Calculations on Y on AlGaAs2(110) with r2SCAN with HSE06 band edges (remark: this method failed a lab check: a barrier's change between two contacts on one III–V crystal; this method failed a lab check: a barrier's change between two nitrides or other such compounds on Si or Ge) yield an n-type Schottky barrier height of 0.58 eV.
With DFT-r2SCAN, we obtain for tetragonal NiPd6Ag (space group P4/mmm, no. 123) a spin polarization at EF of -37 %.